Computed values

monoclinic zirconium dioxide (#14), interstitial N atom (N_i), in its lowest form at each charge by HSE (remark: not checked against measurements) -> change in formation energy at a hydrostatic volume change of -1.5% (charge -1, Fermi level at the valence band top) 109 meV, change in formation energy at a hydrostatic volume change of +1.5% (charge -1, Fermi level at the valence band top) -76 meV, change in formation energy at -2% biaxial strain in the (001) plane (charge -1, Fermi level at the valence band top) 234 meV, change in formation energy at +2% biaxial strain in the (001) plane (charge -1, Fermi level at the valence band top) -178 meV, change in formation energy at -1% strain under uniaxial stress along [100] (charge -1, Fermi level at the valence band top) 55 meV, change in formation energy at +1% strain under uniaxial stress along [100] (charge -1, Fermi level at the valence band top) -48 meV
4H-silicon carbide, P-P pair (P_C–P_Si), in its lowest form at each charge by HSE (remark: the pair may not be bound; not checked against measurements) -> change in formation energy at a hydrostatic volume change of -1.5% (charge +2, Fermi level at the valence band top) 204 meV, change in formation energy at a hydrostatic volume change of +1.5% (charge +2, Fermi level at the valence band top) -199 meV, change in formation energy at -2% biaxial strain in the (001) plane (charge +2, Fermi level at the valence band top) 664 meV, change in formation energy at +2% biaxial strain in the (001) plane (charge +2, Fermi level at the valence band top) -290 meV, change in formation energy at -1% strain under uniaxial stress along [100] in the most favourable orientation (charge +2, Fermi level at the valence band top) 227 meV, change in formation energy at +1% strain under uniaxial stress along [100] in the most favourable orientation (charge +2, Fermi level at the valence band top) -27 meV